DFT results

At the DFT (PBEsol) level, Cs2AuCl [P4/mmm] shows a ΘD (elastic) of 130.9 K.